First-principles data

At the optB88-vdW//rev-vdW-DF2 level, the elementary step CCHCHC(CC)CC* + * → CCHCHCCC* + C2* on Ru(10-11) (remark: not checked against measurements) shows a reaction energy for separately adsorbed reactants and products of -0.30 eV.
At the optB88-vdW//rev-vdW-DF2 level, the reaction MoCp(CO)2* → Mo(CO)2* + (Cp)* on Mo(321) (remark: this method puts whole depositions too far uphill) shows a reaction energy for separately adsorbed reactants and products of -0.48 eV.